Calculated properties

## intermetallic WPt in Pmma, (001) facet, film thickness 19.9 Å
GGA-PBE results
specific surface energy: 2.22 J m⁻²

## lead tin sulfide Pb₂SnS₃ in P2₁/m, (010) facet, film thickness 4.2 Å
TPSS results
remark: doubtful: it includes the strain energy of another functional's geometry
specific surface energy: 0.16 J m⁻²

## gamma-lithium aluminate, (001) facet, film thickness 4.7 Å
LAK results
remark: doubtful: it includes the strain energy of another functional's geometry
specific surface energy: 1.82 J m⁻²

## PtPb4 in Ccce, (001) surface, 6.7 Å film
GGA-PBEsol results
specific surface energy: 0.62 J m⁻²

## barium cadmium antimonide BaCd₂Sb₂ in P3̄m1, (101̄1) facet, film thickness 3.7 Å
GGA-PBEsol results
specific surface energy: 0.40 J m⁻²

## sudburyite (palladium antimonide), (101̄0) facet, film thickness 14.1 Å
PET-MAD-S 1.6 (machine-learned potential) results
specific surface energy: 0.70 J m⁻²

## MgZn3O4 in P3m1, (11-20) surface, 6.4 Å film
DFT-LDA results
specific surface energy: 1.34 J m⁻²

## scheelite-type zirconium germanate, (001) facet, film thickness 10.5 Å
PET-OMat-S+D3(BJ) (machine-learned potential) results
specific surface energy: 1.22 J m⁻²

## perovskite magnesium metagermanate in Pnma, (100) facet, film thickness 10.3 Å
PBEsol+D3(BJ) results
remark: doubtful: it includes the strain energy of another functional's geometry
specific surface energy: 1.98 J m⁻²

## PdPtGeSi in Pmc2₁, (010) facet, film thickness 6.2 Å
GGA-PBE results
specific surface energy: 1.61 J m⁻²

## HgZnO2 in P3m1, (11-20) surface, 5.0 Å film
PET-OMat-S+D3(BJ) (machine-learned potential) results
specific surface energy: 0.61 J m⁻²

## B20 rhodium germanide, (001) facet, film thickness 7.3 Å
r²SCAN results
remark: doubtful: it includes the strain energy of another functional's geometry
specific surface energy: 1.17 J m⁻²

## NaSi₂N₃ in Cmc2₁, (110) facet, film thickness 9.5 Å
PET-MAD-S 1.6 (machine-learned potential) results
specific surface energy: 1.55 J m⁻²

## Au (gold) in I4/mmm, (001) facet, film thickness 10.1 Å
EAM (force field) results
specific surface energy: 1.62 J m⁻²
measured: Au (fcc, Fm-3m): mean surface energy = 1.4 J/m²

## indium aluminum oxide InAlO₃ in R3m, (112̄0) facet, film thickness 6.6 Å
GGA-PBE results
specific surface energy: 1.13 J m⁻²

## AlB₂P₃ in P3m1, (112̄0) facet, film thickness 8.5 Å
GGA-PBEsol results
remark: doubtful: it includes the strain energy of another functional's geometry
specific surface energy: 1.01 J m⁻²

## chalcopyrite TlCuSe₂, (110) facet, film thickness 4.1 Å
revPBE results
remark: doubtful: it includes the strain energy of another functional's geometry
specific surface energy: 0.11 J m⁻²

## chalcopyrite copper gallium sulfide, (110) facet, film thickness 3.8 Å
r²SCAN results
specific surface energy: 0.45 J m⁻²

## Al₂PSb in P3m1, (112̄0) facet, film thickness 8.2 Å
GGA-PBE results
remark: doubtful: it includes the strain energy of another functional's geometry
specific surface energy: 0.46 J m⁻²

## intermetallic HfAl in P6̄m2, (112̄0) facet, film thickness 7.7 Å
PET-OMat-S (machine-learned potential) results
specific surface energy: 1.41 J m⁻²

## intermetallic NiFe in R3̄m, (112̄0) facet, film thickness 8.8 Å
PW91 results
remark: doubtful: it includes the strain energy of another functional's geometry
specific surface energy: 2.21 J m⁻²

## zinc-blende hafnium carbide in F4̄3m, (110) facet, film thickness 3.5 Å
PET-OMat-S (machine-learned potential) results
specific surface energy: 1.86 J m⁻²
measured: HfC (phase not stated): mean surface energy = 1.825 J/m² (1773 K, multiphase equilibrium)

## Zn₃S₂Se in Cc, (010) facet, film thickness 11.4 Å
PBE+D3 results
remark: doubtful: it includes the strain energy of another functional's geometry
specific surface energy: 0.73 J m⁻²

## Ga₅P₂As₃ in Imm2, (100) facet, film thickness 3.9 Å
PET-OMAD-S+D3(BJ) (machine-learned potential) results
specific surface energy: 0.88 J m⁻²

## MgGeN₂ (magnesium germanium nitride) in P3m1, (112̄0) facet, film thickness 6.4 Å
r²SCAN results
specific surface energy: 1.26 J m⁻²

## strontium lead fluoride SrPbF₄ in R3̄m, (112̄0) facet, film thickness 4.2 Å
GGA-PBE results
specific surface energy: 0.29 J m⁻²

## MgV₂O₆ (magnesium metavanadate) in C2/m, (010) facet, film thickness 5.2 Å
PET-OMAD-S (machine-learned potential) results
specific surface energy: 0.43 J m⁻²

## tin arsenide Sn₄As₃ in R3̄m, (101̄1) facet, film thickness 10.6 Å
MACE-MPA-0 (machine-learned potential) results
specific surface energy: 0.39 J m⁻²

## CoGe (cobalt monogermanide) in Pm3̄m, (110) facet, film thickness 6.1 Å
AM05 results
remark: doubtful: it includes the strain energy of another functional's geometry
specific surface energy: 0.91 J m⁻²

## intermetallic AuAg₆ in R3̄, (112̄0) facet, film thickness 11.4 Å
PET-OMat-S (machine-learned potential) results
specific surface energy: 0.84 J m⁻²

## intermetallic WMo in Pmm2, (010) facet, film thickness 6.7 Å
EAM (force field) results
specific surface energy: 2.39 J m⁻²

## wurtzite BeSe in P63mc, (11-20) surface, 11.0 Å film
rSCAN results
remark: doubtful: it includes the strain energy of another functional's geometry
specific surface energy: 0.49 J m⁻²